Calculated properties

| Crystal | System | Method | Remark | Result |
|---|---|---|---|---|
| a-MoO3 with 4.1 OH/nm² (Mo native oxide model) | bis(ethylcyclopentadienyl)ruthenium adsorbed on a full inhibitor layer of aniline (bound by aniline + OH* → C6H6N* + H2O; 2.7 per nm²), 1.46 nm² cell | HSE06-D3(BJ)//r2SCAN+rVV10 | not checked against measurements; one patch of a glass that a learned potential made | E_ads of the molecule (negative = bound) -1.04 eV |
| Si0.5Ge0.5(100) with OH on each dimer's Si and H on its Ge, on alternate sides of the row | reaction O-[C3H9Si]* + MoCl5 → O-MoCl4* + [C3H9Si]Cl at a full inhibitor layer of (dimethylamino)trimethylsilane (bound by SiMe3(NMe2) + H* → SiC3H9* + C2H7N; 3.3 per nm²), 1.22 nm² cell, gas at 10 Pa | transition-state theory on rev-vdW-DF2//r2SCAN+rVV10 | not checked against measurements; a higher saddle may lie on the way; an electron may have moved between the precursor and the surface; from a constrained structure, not a true saddle; one random arrangement of the alloy; with estimated vibrations | log10 of the site-normalised net rate (s⁻¹) at 250 °C, parallel reactions not considered -31.1; log10 of the site-normalised net rate (s⁻¹) at 400 °C, parallel reactions not considered -24.1; log10 of the site-normalised net rate (s⁻¹) at 550 °C, parallel reactions not considered -19.7 |
| bare W(110) slab | inhibitor layer of pinacolborane (bound by HBpin → BC6H12O2* + ½ H2), 1.48 nm² cell, 0.7 molecules per nm² | r2SCAN+rVV10 | - | mean Bader (QTAIM) charge of a molecule's largest adsorbed fragment -0.56 e |
| pristine TiN(100) | reaction [C4H9S]* + MoO2Br2 → Br* + [C4H9S]MoO2Br at a full inhibitor layer of butanethiol (bound by BuSH → C4H9S* + ½ H2; 5.6 per nm²), 1.78 nm² cell, gas at 10 Pa | transition-state theory on rev-vdW-DF2//r2SCAN+rVV10 | not checked against measurements; from a constrained structure, not a true saddle; other bonds change too; the reference layer relaxed to a lower form; the top may be a constrained point on the way into the layer; with estimated vibrations | log10 of the site-normalised net rate (s⁻¹) at 250 °C, parallel reactions not considered -19.0; log10 of the site-normalised net rate (s⁻¹) at 400 °C, parallel reactions not considered -15.2; log10 of the site-normalised net rate (s⁻¹) at 550 °C, parallel reactions not considered -12.7 |